Computed values

Task: estimate the r2SCAN meta-GGA result for cubic Co₄Ca₃Ge₄ (I4̄3m).
Answer: highest magnetic moment on any atom 1.07 μ_B, Js 0.00 T, magnitude of the spin polarization at the Fermi level 0.00 % and magnetic energy difference ΔE = E_other − EFM (lowest-energy other order) -32 meV per magnetic atom

Task: estimate the r2SCAN meta-GGA result for cubic Cr₂NiTe₄ (Fd3̄m).
Answer: highest magnetic moment on any atom 3.11 μ_B, Js 0.34 T, magnitude of the spin polarization at the Fermi level 51 % and magnetic energy difference ΔE = E_other − EFM (lowest-energy other order) 15 meV per magnetic atom